Calculated properties

Q: What does transition-state theory on rev-vdW-DF2//r2SCAN+rVV10 (no better than guessing on published processes) give for the initial uptake of WOCl4 with no inhibitor on bare (100) face of TiN vs. amorphous Al<sub>2</sub>O<sub>3</sub> with 7.2 OH per nm² (P<sub>prec</sub> = 10 Pa) (remark: this method missed its lab check on sticking probabilities; first steps on ideal surfaces, not a film's selectivity; one patch of a glass that a learned potential made; the slab has a lower form; this approach missed its lab check on selectivity; uptake on Al2O3 may be too high; uptake on TiN(100) may be too high)?
A: The lg of the uptake rate on TiN(100) relative to that on Al<sub>2</sub>O<sub>3</sub>, at 250 °C is 0.0, the lg of the uptake rate on TiN(100) relative to that on Al<sub>2</sub>O<sub>3</sub>, at 400 °C is 0.0 and the lg of the uptake rate on TiN(100) relative to that on Al<sub>2</sub>O<sub>3</sub>, at 550 °C is 0.0.